Computed values

HSE06 gives CaIn2O4 (Fd-3m) a calculated band gap of 3.57 eV. In experiments on CaIn2O4 (Pnma), the band gap is 3.2 eV (powder, approximate, RuO2-loaded photocatalyst).

r2SCAN predicts that HLi (P63/mmc) has an electronic permittivity by r2SCAN of 3.25. In the lab, HLi (Fm-3m) shows an electronic permittivity of 3.6 (table mostly at 300 K).

r2SCAN predicts that Mg3Au4Zn (P4/mmm) has a formation energy of -0.52 eV per atom.

r2SCAN gives the (101) surface of AgAu2Ge2Si3P6 (I-42m) (remark: may be polar) a surface energy of 0.97 J/m².

HSE06 gives HfMg6S8 (Fm-3m) a calculated least direct gap of 3.40 eV, a density of 3.41 g/cm³ and an energy above competing phases of 11 meV/atom.

r²SCAN, from the Fermi surface gives Os4Al7Ge (P4mm) a mean plasma frequency of 2.61 eV.

r2SCAN predicts that Bi2CuLi5 (P-4m2) has a bulk modulus of 35 GPa.

HSE06 predicts that Al2As10Au3GaLi10Zn4 (C222) has a calculated least direct gap of 0.99 eV, a density of 5.58 g/cm³ and an energy above competing phases of 47 meV/atom.

HSE06 predicts that Ga4Hf3Te8 (R-3m) has a formation energy of -0.55 eV per atom.

DD-r²SCANH gives O2Ti (Pbcn) a calculated band gap of 3.79 eV. When O2Ti (phase not stated) is measured, the band gap is 3.0 eV (298 K).

r2SCAN predicts that the (101) surface of Mg2SeS (I-42d) has a surface energy of 0.75 J/m².

r²SCAN+U gives Ni3O6Si (R3) a density of 5.59 g/cm³ and an energy above competing phases of 59 meV/atom.

isotropic Eliashberg theory in PBEsol gives NiTc9 (P21/m) a superconducting temperature by isotropic Eliashberg theory of 4.7 K.

r2SCAN gives Cu3Mn (I4/mmm) a volume of 12.3 Å³ per atom.

r2SCAN gives Cu3O11Ta3Ti (C2) a volume of 11.5 Å³ per atom.

r2SCAN predicts that BaGeLi2S4 (I-42m) has a density of 3.23 g/cm³, an energy above competing phases of -23 meV/atom and a cohesive energy of 4.07 eV/atom. Measurements on BaGeLi2S4 (I-42m) find a density of 3.303 g/cm³ (tetragonal, X-ray density).

r2SCAN gives Si3Tc5 (I4/mcm) a density of 8.97 g/cm³, an energy above competing phases of 24 meV/atom, a cohesive energy of 6.09 eV/atom and a states at Fermi level of 0.82 per eV per atom. In the lab, Si3Tc5 (phase not stated) shows a density of 8.968 g/cm³ (X-ray).

r2SCAN gives ordered BeSe0.2S0.8 (I-4m2) an electronic permittivity by r2SCAN of 5.07.

HSE06 gives Ag2As2HfO10Ti (Pna21) a calculated least direct gap of 4.03 eV.

r2SCAN predicts that CrO12V7 (R3) (remark: the magnetic order is undecided) has a largest atomic moment of 2.26 μB, a magnetisation of 0.41 T, a size of the spin polarisation at Fermi level of 100 % and a lead of parallel spins over the best other order of -24 meV per magnetic atom.

the bands' velocities (r²SCAN, with PBEsol's spin-orbit correction) gives CHf2Pb (P63/mmc) (spin-orbit: if heavy) a plasma energy in r2SCAN of 4.96 eV.

phonons at Γ and the response to a field (r²SCAN+rVV10) gives AuBeCuSiTe4 (I-4) (temperature: 600, bands: hse06, carriers: electrons, doping: 19) a static permittivity, as AMSET was given it of 13.2 and a polar phonon's effective energy of 20 meV.

r2SCAN gives the (10-10) surface plane of La2LiMg16 (R3m) a surface energy of 0.86 J/m².

r2SCAN predicts that YBiO4 (P2/c) has a volume of 13.2 Å³ per atom.

r2SCAN gives the (100) surface plane of CuNaO2 (Pnnm) an ionization energy of 6.22 eV.

strained cells' levels (r²SCAN, without spin-orbit coupling) gives CdO3Sn (Pnma) (temperature: 300, bands: hse06, carriers: electrons, doping: 19) an electrons' deformation potential of 7.3 eV.

r2SCAN gives the (10-1) surface plane of K4O3Zn (Cc) (remark: perhaps lowered by a distortion) a surface energy of 0.33 J/m².

r2SCAN predicts that O4PtSn (P21212) has a formation energy of -1.23 eV per atom.

r2SCAN predicts that Mg4HgCd3Zn4As8 (I41) has a shear modulus of 25 GPa and a Young's modulus of 65 GPa.

r2SCAN gives BeCoP (Pnma) a calculated band gap of 0.00 eV.

r²SCAN, from the optical spectrum predicts that La2Pd3Si5 (Ibam) has a plasma energy of the free electrons of 3.33 eV.

r2SCAN predicts that KO6PbTaTi (R3m) has a density of 7.50 g/cm³, an energy above competing phases of 25 meV/atom and a cohesive energy of 6.05 eV/atom.